Calculated properties

silicon (Si), point defect Tc(Si), charge 0, spin 1/2, about D2d symmetry, nucleus: Si with 4 Si at 2.36 Å, 7.69 Å from the atom with the most spin, mean of 4 alike; HSE06 hybrid DFT (remark: the isotropic part lacks core polarization); isotropic ²⁹Si hyperfine coupling a -1.21 MHz; axial ²⁹Si hyperfine coupling b (A∥ = a + 2b) -0.18 MHz
SrAu2Ge2 (I4/mmm), r2SCAN structure; DFT (PBEsol); ballistic conductance per area (across the (001) plane) 0.605 ×10¹⁵ S/m²; ballistic conductance per area (across the (100) plane) 0.477 ×10¹⁵ S/m²; ballistic conductance per area (across the (110) plane) 0.460 ×10¹⁵ S/m²; ballistic conductance per area (across the (101) plane) 0.497 ×10¹⁵ S/m²; ballistic conductance per area (across the (111) plane) 0.478 ×10¹⁵ S/m²